* L12 LaPd3 in Pm-3m: r2SCAN meta-GGA lowest optical phonon at the zone centre (negative if imaginary) 96.04 cm⁻¹
* Al2GaAs3 in I-4m2: DFT (PBEsol) bulk modulus 71 GPa
* InB7N8 in Amm2, P = 4 GPa: rev-vdW-DF2 volume 9.2 Å³/atom
* Zr4S5Se3 in Pm: PBE+D3(BJ) density of states within about 0.4 eV of the Fermi level 0.220 states/eV per atom
* Al4B4N4As3P in P-6m2, +4.5% biaxial strain in the (0001) plane: PBE+D3(BJ) lattice constant a 6.741 Å, lattice constant c 6.459 Å, density 3.024 g/cm³, mean distance to the nearest neighbour 1.931 Å, shortest distance from As to its first shell of neighbours 1.949 Å, longest distance from As to its first shell of neighbours 1.975 Å
* Al2PAs in P-4m2: PET-OMAD-S (machine-learned potential) shear modulus (Hill average) 38.52 GPa, Young's modulus (Hill average) 98.87 GPa, elastic constant C11 137.0 GPa, elastic constant C12 33.91 GPa, elastic constant C13 58.67 GPa, elastic constant C33 108.2 GPa
* calcite-type InBO3 in R-3c: DFT-LDA shear modulus (Hill average) 74.41 GPa, Young's modulus (Hill average) 195.9 GPa, elastic constant C11 343.5 GPa, elastic constant C12 154.7 GPa, elastic constant C13 127.4 GPa
* InCu3O2 in P2, +2.4% uniaxial strain parallel to [100]: DFT (PBE) lattice constant b 4.350 Å, lattice constant c 9.565 Å, density 5.781 g/cm³, mean distance to the nearest neighbour 1.942 Å, mean transverse strain -1.209 %
* Mn2Sb2Al2O9 in Pbam: PBE+U energy of formation -2.31 eV/atom
* CuPt-ordered GaAlAs2 in R3m, +1.5% uniaxial strain parallel to [0001]: r2SCAN meta-GGA (remark: without LO-TO splitting) top optical phonon 358 cm-1
* Hg2AgF3 in P-3m1: SevenNet-0 (machine-learned potential) volume 16.0 Å³/atom
* Mg2GeSiN4 in Pc: DFT (PBEsol) energy of formation -1.02 eV/atom